{"formula": "lanthanum-doped ZrO2 in the polar Pca2_1 phase, La on 6.25% of cation sites with compensating V_O on 1.56% of O sites", "case": "(111) film at +2% biaxial strain, one quasi-random Zr30La2O63 cell", "xc": "r2SCAN+rVV10", "mean polar displacement of the anions from their fluorite sites [Å]": 0.248}
{"formula": "calcium-doped HfO2 in the polar Pca2_1 phase, Ca on 6.25% of cation sites with compensating V_O on 3.12% of O sites", "case": "(001) film at +2% biaxial strain, one quasi-random Hf30Ca2O62 cell", "xc": "r2SCAN+rVV10", "mean polar displacement of the anions from their fluorite sites [Å]": 0.247}